Computed values

## wurtzite aluminum nitride, complex of C incorporated on the N sublattice and Si incorporated on the Al sublattice, charge +1, spin 1/2, about Cs symmetry, nucleus: N with 4 Al at 1.87 to 1.93 Å, 3.07 Å from the atom with the most spin
PBEsol on HSE06 geometries results
¹⁴N isotropic hyperfine coupling constant: 4.71 MHz
axial part b of the ¹⁴N hyperfine interaction (A∥ = a_iso + 2b): 3.92 MHz
CQ(¹⁴N): 0.57 MHz
integrated spin magnetization in the atom's Voronoi volume: 0.075 electrons